r²SCAN gives GdCo2B2C (I4/mmm) a volume of 10.9 Å³ per atom. PBEsol predicts that HfZrN (#156) has a logarithmic mean energy of the phonons that couple of 18.2 meV, a London penetration depth without defects of 63 nm, a coherence length without defects of 47 nm, a spread of the superconducting gap over the Fermi surface of 52 % and a product of λ and the phonons' mean square energy of 554 meV². r²SCAN gives NiAs-type CoSb a resistivity at 300 K of a square wire 8 nm wide in r2SCAN of 17.9 μΩ cm. derived from r2SCAN and from harmonic phonons (PBEsol) predicts that Li$_{4}$NpO$_{5}$ (#87) has a harmonic heat capacity per volume at 298 K by PBEsol of 3.36 MJ/(m³·K). r²SCAN gives As$_{2}$TeSe$_{2}$ (#166) (temperature: 600, doping: 20) a complexity factor with 10²⁰ electrons per cm³ at 600 K of 11.3, a ratio of the best axis's peak power factor with electrons at 600 K to the worst axis's at that doping of 2.7, a complexity factor with 10²⁰ holes per cm³ at 600 K of 8.8, a ratio of the best axis's peak power factor with holes at 600 K to the worst axis's at that doping of 1.6 and a two-signed Seebeck coefficient at 600 K of -30 μV/K. r²SCAN gives PbGe$_{3}$Te$_{4}$ (#160) a formation energy of -0.11 eV per atom. r²SCAN gives Li$_{4}$TiGeO$_{6}$ (#8) a calculated least direct gap of 4.62 eV. r2SCAN, of the electrons alone, at long wavelengths gives Sc(SCN)S (P21/m) a birefringence of 0.487 and a refractive index of 2.175.